First-principles data

Calculations on monoclinic LiAlSe2O8 (space group C2/m) with r2SCAN yield an average Li-site bond length (2 nearest neighbors) of 1.983 Å.
Calculations on monoclinic cesium gold lithium arsenide Cs4AuLiAs2 (space group C2/m) with r2SCAN yield an average Li-site bond length (2 nearest neighbors) of 2.498 Å.